Q: What does non-SCC DFTB (tight binding) give for rutile-type SiO2?
A: The ΔE relative to Ima2 is 163.0 meV/atom.